MACE-MPA-0+D3(BJ) (machine-learned potential) run on La2PdZnO6 (R-3) (remark: without LO-TO splitting) finished: ω_max(Γ) = 567 cm-1
HISS run on PtPdSn4 (P4/mmm, tetragonal) (remark: without LO-TO splitting) finished: ω_max(Γ) = 173 cm-1
PET-OMAD-S (machine-learned potential) run on HfZnIn2 (P4/mmm, tetragonal) (remark: without LO-TO splitting) finished: ω_max(Γ) = 173 cm-1
PET-OMat-S (machine-learned potential) run on Mo7Al (Cmmm, orthorhombic) (remark: without LO-TO splitting) finished: ω_max(Γ) = 344 cm-1
MACE-MPA-0 (machine-learned potential) run on HfCoP (P-62m) (remark: without LO-TO splitting) finished: ω_max(Γ) = 355 cm-1
GGA-PBEsol run on Mg3Cd3Se5Te (P3m1, trigonal) (remark: without LO-TO splitting) finished: ω_max(Γ) = 304 cm-1
GGA-PBEsol run on B2NP (P-4m2, tetragonal), under an applied pressure of 6 GPa (remark: without LO-TO splitting) finished: ω_max(Γ) = 996 cm-1
MACE-MPA-0 (machine-learned potential) run on CuHg2InTe4 (Cm, monoclinic) (remark: without LO-TO splitting) finished: ω_max(Γ) = 153 cm-1